{"compound": "amorphous oxide with a metal composition of In:Ga:Zn = 1:3:2", "system": "Ga atom (neighbours O at 1.83, 1.85, 1.85 and 1.88 Å; nearest metal Ga at 2.81 Å; 2.61 Å from the defect) at interstitial H (charge 0; as H on metal; nearest metals Zn at 1.8 Å, Ga at 2.4 Å, Ga at 2.6 Å, Ga at 3.1 Å and Ga at 3.3 Å)", "method": "LAK on r²SCAN geometries", "remark": "a learned potential made the glass; the isotropic part lacks core polarization; this form is never the stable one in HSE06", "⁶⁹Ga isotropic hyperfine coupling constant [MHz]": -24.6, "principal ⁶⁹Ga hyperfine coupling constant of smallest magnitude [MHz]": -23.6, "⁶⁹Ga hyperfine tensor eigenvalue of second-largest magnitude [MHz]": -24.5, "largest-magnitude principal value of the ⁶⁹Ga hyperfine tensor [MHz]": -25.6}
{"compound": "ordered Hf₀.₅Zr₀.₅O₂", "space_group": "Pc", "system": "Ge(Hf), defect with net charge -2 in the polar orthorhombic polymorph, (001) planes occupied alternately by hafnium and zirconium", "method": "DFT (r2SCAN)", "Zr Bader charge averaged over 2 atoms located 3.4 Å from the center of the defect [e]": 2.67, "atoms-in-molecules (AIM) charge of one oxygen atom 3.4 Å from the defect's center [e]": -1.33, "Zr Bader charge averaged over 2 atoms located 3.5 Å from the center of the defect [e]": 2.66, "atoms-in-molecules (AIM) charge of one hafnium atom 3.6 Å from the defect's center [e]": 2.64, "Zr Bader charge averaged over 2 atoms located 3.6 Å from the center of the defect [e]": 2.67, "Hf Bader charge averaged over 2 atoms located 3.7 Å from the center of the defect [e]": 2.66}
{"compound": "reaction of SiH₂Cl₂ with CH₃CH(CH₃)OH to form SiH₂ClOCH(CH₃)₂ and HCl in the gas phase", "method": "transition-state theory with Eckart tunneling on CCSD(T)//ωB97X-D3(BJ)", "remark": "the same calculation in ωB97M-V missed its lab check on rates", "log10 rate constant (cm3 molecule-1 s-1, 100 °C, high-P limit)": -20.2, "log10 rate constant (cm3 molecule-1 s-1, 200 °C, high-P limit)": -19.2, "log10 rate constant (cm3 molecule-1 s-1, 300 °C, high-P limit)": -18.5, "log10 rate constant (cm3 molecule-1 s-1, 400 °C, high-P limit)": -18.0}
{"compound": "wurtzite GaN with Sc on 50% of the cation sites, with the dopants filling whole columns along c", "system": "stress-free, Ga24Sc24N48 cell", "method": "DFT-PBEsol", "remark": "not checked against measurements", "static dielectric tensor component ε11 = ε22 at constant strain (3 ∥ c)": 11.77, "ε∥(0) for E ∥ c at fixed strain": 15.26}
{"compound": "Mn–Au pair (neutral atoms, isolated)", "system": "different orbitals for different spins, lowest state found", "method": "scalar-relativistic r²SCAN", "⟨S^2⟩ at 1.3 Å separation": 6.01, "⟨S^2⟩ at 1.4 Å separation": 6.02, "⟨S^2⟩ at 1.5 Å separation": 6.02, "⟨S^2⟩ at 1.6 Å separation": 12.02, "⟨S^2⟩ at 1.8 Å separation": 12.03, "⟨S^2⟩ at 2 Å separation": 12.02}
{"compound": "added hydrogen atom in amorphous WN", "system": "averaged over supercells, no ZPE correction", "method": "PBEsol on rescaled r²SCAN geometries", "remark": "not checked against measurements; for H in metallic glasses such barriers are mostly above the measured ones; a learned potential made the glass", "permeability activation energy EΦ per atom referenced to H₂(g) [eV]": 0.95, "activation barrier for diffusion [eV]": 1.39}
{"compound": "Li adatom defect in free-standing monolayer WS₂ (2H phase)", "method": "r²SCAN+rVV10", "remark": "depends on the cell's size; not checked against measurements", "E_form (neutral, bcc Li reference) [eV]": 0.05}
{"compound": "decomposition of surface-bound CH₂C(O)O to surface-bound CHC(O)O and hydrogen adatom on Ir(211)", "method": "rev-vdW-DF2", "remark": "this method missed its lab check", "reaction barrier measured from the adsorbed reactant [eV]": 0.68}
{"compound": "gaseous Pd(hfac)2", "system": "name: bis(hexafluoroacetylacetonato)palladium", "method": "ωB97M-V without VV10//ωB97X-D3(BJ)", "remark": "not checked against measurements", "mean static electronic polarisability [Å3]": 27.6}
{"compound": "bare Ru(0001)", "system": "reaction MoO2Cl2 → MoOCl2* + O* at a full inhibitor layer of acetylacetone (enol) (bound by Hacac → C5H7O2* + ½ H2; 2.5 per nm²), 1.57 nm² cell", "method": "r²SCAN+rVV10", "remark": "not checked against measurements; the inhibitors move aside, over an unknown barrier", "apparent activation energy relative to the separated reactants [eV]": -0.48, "activation barrier from the adsorbed state [eV]": 0.72, "ΔETS, inhibited minus uninhibited surface, each at its best site [eV]": 2.59, "final-state energy with products adsorbed, relative to reactants at infinite separation [eV]": -0.87}
{"compound": "an extra Ir atom in hydrogenated amorphous silicon nitride (SiN:H) with 20% H", "system": "charge 0, mean over cells", "method": "DFT (r2SCAN)", "remark": "the glass is a bond-switching model", "Bader net charge qB of Ir at the initial site of the migration path [e]": -0.74, "total magnetisation at the starting point of the migration path [μB]": 1, "NN distance of Ir (initial state, IS, of the migration path) [Å]": 1.59, "strain energy of the amorphous host at the initial state of the hop [eV]": 5.64}
{"compound": "NbRh₃", "space_group": "P6₃/mmc", "method": "RPBE", "cell parameter a [Å]": 5.5714, "length of lattice vector c [Å]": 4.4607}
{"compound": "wurtzite-type GaN with yttrium substituted on 33.3% of the cation sites", "system": "(0001) epitaxial film, biaxial strain of +1%, alloy modelled by one Ga₃₂Y₁₆N₄₈ SQS, spatially uniform P reversal passing through hexagonal BN-like layers", "method": "DFT (r2SCAN)", "remark": "not checked against measurements", "ΔEsw (switching barrier) [meV per formula unit]": 288.0, "energy difference between the reversed and initial states at fixed dopant positions [meV per formula unit]": 0.1}
{"compound": "Si0.5Ge0.5(100)-(2×1), with one H on each dimer atom", "system": "etch step (*Ge)2(*GeH)Si(OH) + H2O(g) + H2O(g) → (*Ge)(*GeH)Si(OH)2 + *GeH + H2O(g) (H2O breaking the Si-Ge back bond, with a second H2O as the proton's relay), at the Si that starts bonded to O at 1.66, Ge at 2.39, Ge at 2.39 and Ge at 2.46 Å, whose 2.39 Å bond breaks, 1.22 nm² cell", "method": "HSE06-D3(BJ)//r²SCAN+rVV10 with a ωB97M-V cluster correction", "remark": "r2SCAN+rVV10 missed its lab check on barriers; one random arrangement of the alloy", "activation energy from the adsorbed state [eV]": 1.60, "ETS (relative to separated reactants) [eV]": 0.71, "reverse barrier from the adsorbed products [eV]": 1.45}
{"compound": "Ar–La pair (neutral atoms, isolated)", "system": "different orbitals for different spins, lowest state found", "method": "scalar-relativistic r²SCAN", "⟨S^2⟩ at 0.6 Å separation": 0.75, "⟨S^2⟩ at 0.7 Å separation": 0.76, "⟨S^2⟩ at 0.8 Å separation": 0.79, "⟨S^2⟩ at 0.9 Å separation": 0.76, "⟨S^2⟩ at 1 Å separation": 3.76, "⟨S^2⟩ at 1.1 Å separation": 8.76}
{"compound": "bare Cu(100)", "system": "C atom (bonded to H, N and C, and to Cu of the surface; one of 2 alike) of intact adsorbed pyridine, coverage 0.99 per nm²", "method": "RPBE ΔSCF on r²SCAN+rVV10 geometries", "remark": "its lab check passed, but had no case like this", "EB(C 1s) (EF = 0, calibrated to one experimental line) [eV]": 284.86}
{"compound": "gas-phase reaction WHF3 → WF2 + HF", "method": "PBE0-D3(BJ)", "remark": "not checked against measurements; spin-orbit coupling is treated only roughly; a ground state's spin is unsure", "ΔrH(298 K) [kJ/mol]": 260.1, "reaction entropy at 298 K and 1 bar [J/(mol K)]": 106}
{"compound": "α-cristobalite SiO₂(101) surface with 4.9 single silanols/nm²", "system": "etch step (*O)3Si(OH) + H2O(g) + NH3(g) → (*O)2Si(OH)2 + *OH + NH3(g) (H2O breaking the Si-O back bond, with NH3 as the proton's relay), simulation box with 1.63 nm² in-plane area", "method": "transition-state theory on HSE06-D3(BJ)//r²SCAN+rVV10", "remark": "r2SCAN+rVV10 missed its lab check on barriers; the products lie above the transition state", "base-10 logarithm of the first-order rate constant in s⁻¹ for reaction of the adsorbed reactant at 25 °C": -6.9, "base-10 logarithm of the first-order rate constant in s⁻¹ for reaction of the adsorbed reactant at 250 °C": 0.9, "base-10 logarithm of the first-order rate constant in s⁻¹ for reaction of the adsorbed reactant at 600 °C": 4.9}
{"compound": "O atom transfer from adsorbed HCO to the Si-terminated (112) surface of tetragonal WSi₂, leaving CH*", "method": "RPBE//rev-vdW-DF2", "reaction barrier measured from the adsorbed reactant [eV]": 0.74}
{"compound": "a-InGaZnO₄ at a low density of 5.53 g/cm³", "system": "O atom (of a hydroxyl; neighbours In at 2.13 Å (which has 5 O), In at 2.16 Å (6 O); H at 0.982 Å; 0.98 Å from the defect) at interstitial H (charge -1; as a hydroxyl; nearest metals Zn at 2.3 Å, In at 2.5 Å, In at 2.6 Å, In at 3.0 Å and Ga at 3.5 Å)", "method": "DFT (r2SCAN)", "remark": "such values missed their lab check; a learned potential made the glass; metals trap two of the electrons, and in HSE06 such forms are almost never as stable as charge +1; includes a lasting rearrangement of the glass", "¹⁷O QCC (C_Q) [MHz]": -5.49, "electric field gradient asymmetry parameter": 0.80}
{"compound": "gas-phase reaction CH3CH(OH)CH2NCH2 → CH3CHOH + CH2NCH2", "method": "CCSD(T)//PBE0-D3(BJ)", "remark": "not checked against measurements", "heat of reaction, ΔH, at 298 K [kJ/mol]": 319.1}
{"compound": "He–Ar pair (neutral atoms, isolated)", "system": "collision treated classically, repulsive wall only, lowest state found, as a function of relative translational energy", "method": "scalar-relativistic CCSD(T)", "remark": "the same calculation in r2SCAN missed its lab check on noble gases' repulsion below 80 eV", "momentum transfer cross-section σmt at a collision energy of 100 eV [Å²]": 1.28, "momentum transfer cross-section σmt at a collision energy of 300 eV [Å²]": 0.566, "momentum transfer cross-section σmt at a collision energy of 1000 eV [Å²]": 0.191, "momentum transfer cross-section σmt at a collision energy of 3000 eV [Å²]": 0.0552}
{"compound": "the reaction MoO(N(CH3)2)* → Mo(N(CH3)2)* + O* on Mo(110)", "method": "rev-vdW-DF2", "remark": "this method puts whole depositions too far uphill", "reaction energy relative to isolated adsorbed species, without coadsorbate interactions [eV]": 0.05}
{"compound": "the gas-phase ion-pair formation e⁻ + BaF2 → BaF⁺ + F⁻ + e⁻", "method": "CCSD(T)//ωB97X-D3(BJ)", "remark": "not checked against measurements", "thermochemical threshold Eth(0 K) [eV]": 7.43}
{"compound": "gaseous NbOBr2", "system": "name: dibromooxoniobium", "method": "ωB97M-V//ωB97X-D3(BJ)", "Nb 4d character of the excess-electron orbital in the relaxed anion [%]": 81, "Br 4p character of the excess-electron orbital in the relaxed anion [%]": 15, "RMS orbital radius of the additional electron in the relaxed negative ion [Å]": 1.6}
{"compound": "Al(N(CH3)2) adsorbed on Al/Rh-terminated RhAl(110)", "method": "rev-vdW-DF2", "net charge of the adsorbed species by Bader analysis [e]": 1.04, "work function change upon adsorption at one adsorbate per 1.01 nm² [eV]": -0.49, "highest unscaled harmonic adsorbate frequency ω_max [cm^-1]": 2984}
{"compound": "O vacancy near the a-SiO₂/monolayer-MoS₂ interface", "system": "2.5 Å into the amorphous SiO2 from interface 1, total charge 0, reaction: Si-Si + HF → Si-F + H-Si", "method": "HSE06+D3(BJ) + transition-state theory with a kT/h prefactor", "remark": "one path at one site in one model; not checked against measurements", "log10(k_forward [s⁻¹]), ZPE included, at 125 °C": 1.2, "log10(k_forward [s⁻¹]), ZPE included, at 400 °C": 6.2, "decadic logarithm of the ZPVE-corrected rate constant of the reverse reaction in s⁻¹ at 125 °C": -33.2, "decadic logarithm of the ZPVE-corrected rate constant of the reverse reaction in s⁻¹ at 400 °C": -14.1}
{"compound": "hexagonal tricopper phosphide", "method": "DFT (r2SCAN)", "cell parameter a [Å]": 6.908, "length of lattice vector c [Å]": 7.128, "expt.": "a = 6.954, c = 7.149 Å (hP24)"}
{"compound": "surface decomposition of CH₂CH* to CH₂C* + H* on the Si termination of TiSi₂(111) in the C54 phase", "method": "RPBE//rev-vdW-DF2", "remark": "not checked against measurements", "reaction energy relative to isolated adsorbed species, without coadsorbate interactions [eV]": 0.40}
{"compound": "gaseous GeMe2Cl", "system": "name: chlorodimethylgermanium", "method": "binary-encounter-Bethe (BEB) theory on Hartree-Fock orbitals with an ωB97M-V threshold", "remark": "not checked against measurements", "σ_ion (total, electron impact, 8 eV) [Å²]": 0.00256, "σ_ion (total, electron impact, 10 eV) [Å²]": 0.311, "σ_ion (total, electron impact, 12 eV) [Å²]": 0.676, "σ_ion (total, electron impact, 15 eV) [Å²]": 1.99, "σ_ion (total, electron impact, 20 eV) [Å²]": 4.93, "σ_ion (total, electron impact, 30 eV) [Å²]": 8.96}
{"compound": "surface reaction NH₃_ads → NH₂_ads + H_ads on CoSi(100), Co/Si termination", "method": "r²SCAN+rVV10//rev-vdW-DF2", "remark": "not checked against measurements; the energy of spin polarization is rev-vdW-DF2's; the slab's lower magnetic state isn't used", "reaction energy relative to isolated adsorbed species, without coadsorbate interactions [eV]": 0.05}
{"compound": "gaseous IrF3", "system": "name: iridium trifluoride", "method": "binary-encounter-Bethe (BEB) theory on Hartree-Fock orbitals with an ωB97M-V threshold", "remark": "not checked against measurements; Hartree-Fock's electronic state may differ from DFT's", "electron-impact ionization rate constant (Maxwellian EEDF, Te = 2 eV) [m³/s]": 3.6e-17, "electron-impact ionization rate constant (Maxwellian EEDF, Te = 3 eV) [m³/s]": 4.4e-16, "electron-impact ionization rate constant (Maxwellian EEDF, Te = 5 eV) [m³/s]": 4.2e-15, "electron-impact ionization rate constant (Maxwellian EEDF, Te = 10 eV) [m³/s]": 3.1e-14}